Calculated properties

crystal  space group  system  theory  remark  result
reaction SiH3N(CH3)2* → N(CH3)2* + SiH3* on Si-terminated CoSi2(111) precovered with 4.0 (Cp) per nm²  -  surface cell area 1.49 nm²  harmonic transition-state theory on rev-vdW-DF2  this method missed its lab check on clean surfaces' barriers; the layer has a lower arrangement that the search missed; the barrier may be too high, as the path starts above the reactants' lowest state; the barrier may be too low, as DFT didn't follow the whole path; may be too fast, as any rise to the separated fragments isn't counted  decadic logarithm of the reactive sticking coefficient at 300 °C in the absence of blocking by the layer -21.2
Al2O3/Al0.25Ga0.75N(0001) with Ga_Al near the interface  -  1.2 Å into the amorphous Al2O3 from interface 2, the N face, (000-1), of Al0.25Ga0.75N against Al2O3, at a site bonded to 1 N + 4 O, Fermi level at the VBM of Al0.25Ga0.75N, against α-Ga and fcc Al  HISS  one site in one model; a hybrid's energy for a metal is a doubtful reference; not checked against measurements  formation energy for a defect charge of +1 1.97 eV; formation energy for a defect charge of 0 2.78 eV
Sb/Cu(100), single adatom at a close-packed step  -  -  PBEsol  not checked against measurements  adsorption energy at the step foot, relative to the free atom (negative = bound) -4.423 eV
the aqueous cleavage of the Si-O bond of SiH(GeH3)2-OH (a cluster model of SiGe) by water  -  3 further explicit waters, in pure water, associative path  ωB97M-V/SMD//B3LYP-D4  this method missed its lab check  reactant complex (RC) electronic energy relative to infinitely separated reactants -36.6 kJ mol⁻¹; electronic energy change from the isolated reactants to the first TS (silicon–oxygen bond formation and 2 hydrogen transfers) 40.4 kJ mol⁻¹; E_el(adduct intermediate) − E_el(separated reactants) 37.8 kJ mol⁻¹; ΔE_el(TS2, Si–O cleavage + 2 H transfers) vs. separated reactants 43.3 kJ mol⁻¹; electronic energy of the product complex relative to the isolated reactants -36.4 kJ mol⁻¹
clean NiSi(010) surface (indexed in Pnma with b as the shortest axis)  -  Ta atom (bonded to 4 N) of intact adsorbed Ta(NtBu)(NEt2)3, coverage = 0.44/nm2  r²SCAN on r²SCAN+rVV10 geometries  the thin slab distorts; the surface is metastable, as it has a lower form  Ta Bader charge (ground state) 2.29 e; Bader atomic charge q(Ta) in the core-hole final state, hole charge counted 1.95 e; Bader electrons gained by the adsorbate upon core-hole creation (overestimates the charge transfer) 0.77
breaking of the Si-O bond in a cluster model of SiO2, Si(OSiH3)F2-OSiH3, on reaction with HF2⁻ in the aqueous phase  -  extra explicit waters: 2, etchant: 1 M, mechanism: associative  ωB97M-V/SMD//B3LYP-D4  this method missed its lab check  free energy of the Si–O bond-breaking transition state TS4 relative to the isolated reactants at 25 °C 1.9 kJ mol⁻¹; G(product complex) − G(separated reactants) at 25 °C -12.7 kJ mol⁻¹
indium phosphide  #216  ordered alloy with S on 1 of 8 P sites, cell formula In8P7S, SG F-43m, charge 0, tensile axis [111], other σ_ij = 0  r2SCAN  -  ΔV/V_0 at 1% tensile strain 0.4 %; ΔV/V_0 at 2.5% tensile strain 1.1 %; ΔV/V_0 at 5% tensile strain 2.2 %; ΔV/V_0 at 7.5% tensile strain 3.6 %; ΔV/V_0 at 10% tensile strain 5.0 %; ΔV/V_0 at 12.5% tensile strain 6.7 %
disilicon dinitride oxide  #36  Mn_Si, charge -1, spin 2, about C1 symmetry, nucleus: Si with 1 O at 1.62 Å and 3 N at 1.68 to 1.74 Å, 3.01 Å from the atom with the most spin  PBEsol on HSE06 geometries  -  Voronoi spin population of the atom 0.016 electrons
clean Mo(110)  -  C atom (bonded to 3 H and C; one of 8 alike) of intact adsorbed Hf(NEt2)4, coverage = 0.65/nm2  r²SCAN ΔSCF on r²SCAN+rVV10 geometries  its lab check passed, but had no case like this  BE(C 1s) relative to the Fermi edge with single-line experimental calibration 285.01 eV
Ge(SiH3)(OH)2–SiH3 + H2O (aqueous Ge–Si cleavage, SiGe cluster model)  -  associative reaction in pure water with 4 more waters included explicitly  ωB97M-V/SMD//B3LYP-D4  this method missed its lab check; in ωB97M-V/SMD it lies below a neighboring minimum, so is no barrier from that side  Gibbs free energy of the first transition state (Ge-O bond formation and 2 H transfers) relative to the separated reactants at 25 °C 88.8 kJ mol⁻¹
amorphous multicomponent oxide with In, Ga and Zn cations in a mole ratio of 2:1:3  -  Zn atom (bonded to 5 O; 2.56 Å from the defect) at interstitial H (charge +1; as a hydroxyl; nearest metals In at 2.4 Å, Zn at 2.4 Å, Zn at 2.5 Å, Zn at 2.6 Å and Zn at 2.7 Å)  HSE06 on r²SCAN geometries  such values missed their lab check; a learned potential made the glass  C_Q (e²qQ/h) of ⁶⁷Zn -7.8 MHz
molybdenum monocarbide  #187  Fe diffusion by exchange with a vacancy, substituting for Mo, as a complex with a vacant Mo site  RPBE on r²SCAN geometries  -  m_Fe, lowest-energy state 0 Bohr magnetons
clean GaN(10-10) surface  -  C atom (in CH3; bonded to 3 H, and to Ga of the surface; one of 2 alike) of reacted AlMe3 (split into CH3Al (on Ga and N) and 2 × CH3 (on Ga)), coverage = 1.01/nm2  r²SCAN+rVV10  other products may be lower  length of the C–H bond 1.09 angstrom; adsorbate–substrate bond distance d(C–Ga) 1.98 angstrom; vertical distance above the highest heavy atom of the adsorbate-free surface 2.0 angstrom
antipolar Pbca ZrO2 (001) slab in vacuum (6 cation layers)  -  indexing cell 10.1 × 5.3 × 5.1 Å, adsorbates: none, defects per 53 Å² cell: 2 Gd_Zr and 1 V_O, dopant location: middle layers  LDA on r²SCAN+rVV10 geometries  not checked against measurements; the doped film is only metastable; includes a rearrangement of a face  doping reaction energy (reactant: bixbyite Gd2O3, by-product: monoclinic ZrO2) 0.263 eV per Gd; absolute change in vacuum-level offset upon doping 0.39 eV
one Ca atom on a free-standing 1H-WSe2 sheet missing one complete WSe_6 trigonal prism  -  relaxed adsorption geometry  r²SCAN+rVV10  this method missed its lab check  perpendicular distance from the mid-plane of the sheet 1.40 angstrom
thermal (non-plasma) ALD of Mo2N on the Mo/N-terminated β-Mo2N(001) surface, MoF6 first, then NH3  -  doses: 10 Pa for 2 s then 100 Pa for 10 s, with 5 s purges  a mean-field microkinetic model on RPBE//rev-vdW-DF2 (worse than guessing on published processes)  this model missed its lab check; the model lacks some of a nitride's states, so a lack of growth may be false; saturation is unsure, as dense layers rebuild the surface; no growth of Mo2N; that may be false, as this functional puts deposition too far uphill  net GPC (Mo, 200 °C) 0.00 atoms/nm²; net GPC (N, 200 °C) 0.0089 atoms/nm²; net GPC (Mo, 300 °C) 0.00 atoms/nm²; net GPC (N, 300 °C) 0.028 atoms/nm²; net GPC (Mo, 400 °C) -0.054 atoms/nm²; net GPC (N, 400 °C) 0.00 atoms/nm²
HfO2/SiO2/Si0.5Ge0.5(001) (channel strained to Si)  -  O atom (bonded to 2 Si at 1.62 to 1.64 Å with an angle of 150°; 2.0 Å from the defect's centre; at the Si0.5Ge0.5/SiO2 interface at the channel's lower face) at a Si dangling bond (backed by one Ge, one O and one Si) with added F (charge 0; 0.2 Å into the amorphous SiO2 from the Si0.5Ge0.5/SiO2 interface at the channel's lower face) in a stack  HSE06 ΔSCF  atoms' shifts narrowly missed their lab check; one small model of the interface; the alloy is an ordered stand-in  ΔBE of O 1s (reference: mean line inside the a-SiO2 on top of the channel, defect absent) -1.11 eV
α-cristobalite SiO2(101) surface with 4.9 single silanol groups per nm²  -  band of the O-H stretch of hydrogen-bonded OH bonded to Si (2 modes per cell) at the reacting site before the step Hf-O-H* + SiH(NMe2)3 → Hf-O-SiH(NMe2)2* + HNMe2 (earlier: HfCl4 binds at O-H and loses Cl as HCl, then H2O replaces the grafted group's Cl with OH, releasing HCl (three times)), cell area 1.6 nm²  r²SCAN+rVV10  such values missed their lab check in r2SCAN+rVV10  harmonic frequency ω of the band's lowest-frequency mode 3331 1/cm; max. harmonic freq. in the band 3359 1/cm; harmonic infrared absorption frequency for surface-normal polarisation 3355 1/cm; harmonic vibrational frequency (E ∥ surface) 3336 1/cm
parallel bilayer of GaS with its upper layer shifted 5/12 of the cell's long diagonal from AbbA AbbA stacking  -  at +2% biaxial strain, sites lettered from the bottom, anions in capitals, AbbA BccB is at 1/3  r²SCAN+rVV10  not checked against measurements  ΔE vs. AbbA BccB stacking 8.47 meV per unit cell; vertical distance between the nearest atomic planes of adjacent layers 3.234 angstrom; change in electrostatic potential from the bottom vacuum to the top vacuum -2.8 mV
amorphous In-Zn oxide (In:Zn = 1:3)  -  Zn atom (bonded to 3 O; to 4 O without the defect; 1.55 Å from the defect) at an O vacancy (charge 0; the missing O was bonded to 1 In and 3 Zn; nearest metals Zn at 1.6 Å, Zn at 1.8 Å, Zn at 1.8 Å, In at 2.6 Å and Zn at 3.1 Å)  r2SCAN  not checked against measurements; a learned potential made the glass; with the core hole its sign may differ  initial-state zinc 1s core-electron binding energy minus its mean value in the film without defects 0.70 eV; ΔE_B(Zn 1s, initial state) with respect to the same site in the defect-free cell 0.69 eV
bulk BaF2  Fm-3m  etch reaction BaF2(s) + H2(g) → BaHF(g) + HF(g)  ωB97M-V//r²SCAN+rVV10  only r2SCAN+rVV10 has a lab check's verdict  overall reaction energy per removed atom 6.42 eV
a shorted capacitor of wurtzite Al0.67Sc0.33N (0001) on Pt(111) and under Ti(0001)  -  8 cation planes thick, ordered alloy with zigzag chains of the rarer cation, fcc Pt and hcp Ti strained to fit the film, single domain, polarized away from the top interface  r²SCAN+rVV10  not checked against measurements; an electrode reconstructed; an interface reacted  normal component of the zero-field polarization for the geometry of the film's central layers, measured from the centrosymmetric layered hexagonal structure 113.5 μC/cm²; electric displacement at the centre of the film 116.9 μC/cm²; perpendicular strain ε_⊥ at the centre of the film, measured from bulk with the same in-plane lattice 0.8 %
amorphous multicomponent oxide with In, Ga and Zn cations in a mole ratio of 1:3:2  -  O atom (of a hydroxyl; neighbours Zn at 2.07 Å (which has 4 O), In at 2.12 Å (5 O); H at 0.974 Å; 0.97 Å from the defect) at interstitial H (charge +1; as a hydroxyl; nearest metals Zn at 2.4 Å, Zn at 2.5 Å, In at 2.6 Å, Ga at 2.6 Å and In at 2.7 Å), spectral broadening 1 eV, measured ZnO peak used as the energy calibration standard  r²SCAN with half a core hole  not checked against measurements; a learned potential made the glass  O K-edge XAS cross section at the maximum of the sole peak 2.02 Mb
hydrogenated amorphous silicon, with 10% H (modelled as H12Si108)  -  reaction Si-H + H2S → Si-SH + H2 of one molecule with one Si-H bond, at one 1.49 Å bond picked for a low transition state, with the attacked Si bonded to 1 H and 3 Si, and the leaving H to 1 Si  rev-vdW-DF2 on r²SCAN+rVV10 geometries  barely checked against measurements; a learned potential made the glass; other bonds change too; probably about 0.2 eV too low, to judge by coupled cluster on molecules  ΔE‡ relative to the molecule's lowest minimum beside the bond 1.52 eV